DFT results

According to LDA, AlCuNiRh [Pmmm, no. 47] has a DOS within ~0.2 eV of EF of 0.395 states/eV per atom and a Fermi velocity averaged over the Fermi surface of 3.637 10⁵ m/s.